First-principles data

TlCdO(AsO4) in C2/c, No. 15 / r²SCAN shifted to the HSE06 gap / zero-frequency electronic refractive index 1.97 / electronic contribution to the dielectric constant 3.87 / refractive index at 589 nm 2.03 / birefringence Δn at long wavelengths 0.096 / optical anisotropy Δn (589 nm) 0.102 / direct absorption edge (α = 1 μm⁻¹) 3.10 eV
intermetallic Y2AuIn in P4/mmm, No. 123 / r2SCAN / bandgap calculated with spin–orbit coupling (SOC) 0.00 eV